Computed values

* amorphous In-Ga-Zn-O (In:Ga:Zn = 1:3:6), O atom (bonded to 1 Ga and 2 Zn; to 1 Ga and 3 Zn without the defect; 2.36 Å from the defect) at an O vacancy holding one H (charge -1; as H on metal; the missing O was bonded to 1 Ga and 3 Zn; nearest metals Ga at 1.7 Å, Zn at 2.0 Å, Zn at 2.7 Å, Zn at 3.1 Å and Zn at 3.2 Å): r²SCAN (remark: such values missed their lab check; a learned potential made the glass; it may ionize in a larger cell; metals trap two of the electrons, and in HSE06 such forms are almost never as stable as charge +1) ¹⁷O NMR quadrupolar coupling parameter C_Q 5.03 MHz, EFG tensor asymmetry 0.55
* a-InGaZnO₄, O atom (bonded to 3 In; 2.50 Å from the defect) at an O vacancy (charge 0; the missing O was bonded to 3 In and 1 Ga; nearest metals In at 1.7 Å, In at 2.2 Å, Ga at 2.2 Å, In at 2.3 Å and Ga at 3.5 Å): HSE06 on r²SCAN geometries (remark: such values missed their lab check; a learned potential made the glass; it may ionize in a larger cell) ¹⁷O NMR quadrupolar coupling parameter C_Q 6.38 MHz
* amorphous In-Ga-Zn oxide (In:Ga:Zn = 10:1:1), O atom (bonded to 2 In and 1 Ga; 3.00 Å from the defect) at an O vacancy (charge +2; the missing O was bonded to 3 In; nearest metals In at 2.3 Å, In at 2.5 Å, In at 3.0 Å, In at 3.2 Å and In at 3.5 Å): HSE06 on r²SCAN geometries (remark: such values missed their lab check; a learned potential made the glass) ¹⁷O NMR quadrupolar coupling parameter C_Q 5.73 MHz
* amorphous In-Ga-Zn-O (In:Ga:Zn = 5:1:3), O atom (bonded to 2 In and 2 Zn at 1.98 to 2.24 Å), melt-quench model no. 4, without defects: HSE06 on r²SCAN geometries (remark: such values missed their lab check; a learned potential made the glass; the sign means little, as η is near 1) ¹⁷O NMR quadrupolar coupling parameter C_Q 1.68 MHz
* amorphous In-Ga-Zn oxide (In:Ga:Zn = 1:3:2), O atom (bonded to 1 In, 1 Ga and 2 Zn; 2.62 Å from the defect) at interstitial H (charge +1; as a hydroxyl; nearest metals Ga at 2.4 Å, Zn at 2.6 Å, In at 2.6 Å, Ga at 2.7 Å and Zn at 2.9 Å): HSE06 on r²SCAN geometries (remark: such values missed their lab check; a learned potential made the glass) ¹⁷O NMR quadrupolar coupling parameter C_Q -2.76 MHz
* amorphous Ga2O3, O atom (of a hydroxyl; neighbours Ga at 1.85 Å (which has 4 O), Ga at 2.10 Å (5 O); H at 0.978 Å; 0.98 Å from the defect) at interstitial H (charge -1; as a hydroxyl; nearest metals Ga at 2.4 Å, Ga at 2.6 Å, Ga at 2.7 Å, Ga at 2.8 Å and Ga at 2.9 Å): HSE06 on r²SCAN geometries (remark: such values missed their lab check; a learned potential made the glass; metals trap two of the electrons, and in HSE06 such forms are almost never as stable as charge +1; includes a lasting rearrangement of the glass; the sign means little, as η is near 1) ¹⁷O NMR quadrupolar coupling parameter C_Q -5.53 MHz, EFG tensor asymmetry 0.93
* amorphous In-Ga-Zn-O (In:Ga:Zn = 4:2:3), O atom (bonded to 3 In and 1 Zn; 3.21 Å from the defect) at interstitial H (charge +1; as a hydroxyl; nearest metals In at 2.7 Å, Ga at 2.7 Å, In at 2.8 Å, In at 2.8 Å and Ga at 3.2 Å): LAK on r²SCAN geometries (remark: such values missed their lab check; a learned potential made the glass) ¹⁷O NMR quadrupolar coupling parameter C_Q 2.23 MHz
* amorphous In-Ga-Zn oxide (In:Ga:Zn = 1:1:2), O atom (bonded to 1 Ga and 3 Zn at 1.88 to 2.15 Å), defect-free, quenched sample 4: HSE06 on r²SCAN geometries (remark: such values missed their lab check; a learned potential made the glass) ¹⁷O NMR quadrupolar coupling parameter C_Q 2.66 MHz